First-principles data

crystal & symmetry & method & calculated largest energy gap near the Fermi level [eV] & calculated gap between the highest occupied and lowest unoccupied levels [eV] \\
\hline
CdCN2 & R-3m & HISS & 4.256 & 4.256 \\